Computed values

rev-vdW-DF2 gives SiI2CH3(ads) on the mixed Si–Ti termination of C54-TiSi2(131) (unit cell edges a < b < c) (remark: some starts fell apart, so it may be short-lived) a shortest adsorbate-to-substrate Si–Ti bond distance of 2.52 angstrom, a shortest adsorbate-surface Si-Si bond length of 2.89 angstrom, a shortest adsorbate-to-substrate I–Ti bond distance of 2.72 angstrom, a d(C–H) in the adsorbate of 1.10 angstrom, a d(C–Si) in the adsorbate of 1.89 angstrom and a length of the longest Si-I bond within the adsorbed species of 2.90 angstrom.